monoclinic beryllium arsenide BeAs in #11 by r2SCAN, from the elastic constants => longitudinal sound speed of a polycrystal 6.12 km/s, shear sound speed of a polycrystal 3.75 km/s, Debye temperature from the elastic constants 480 K
KLaSe2 in R-3m by r2SCAN+rVV10, from the elastic constants => longitudinal sound speed of a polycrystal 3.89 km/s, shear sound speed of a polycrystal 2.27 km/s, Debye temperature from the elastic constants 233 K